When cyclic CH2CH2CHCHCH adsorbed on the Rh(211) surface is calculated with rev-vdW-DF2, the nearest-neighbour C_ads–Rh_surf distance is 2.10 Å and the length of the longest C-C bond within the adsorbed species is 1.55 Å.